Q: What does SevenNet-0 (machine-learned potential) give for TlInBi2 (Pmma)?
A: The heat of formation is 0.0 eV atom⁻¹.

Q: What does PBE+D3(BJ) give for rhombohedral Be2Cd2HgTe5 (No. 160) (remark: doubtful: it includes the strain energy of another functional's geometry)?
A: The heat of formation is -0.1 eV atom⁻¹.

Task: estimate the GGA-PBEsol result for tetragonal AgTeSe2 (No. 139).
Answer: heat of formation 0.0 eV atom⁻¹

Q: What does GGA-PBEsol give for tetragonal SnGe (No. 119)?
A: The heat of formation is 0.1 eV atom⁻¹.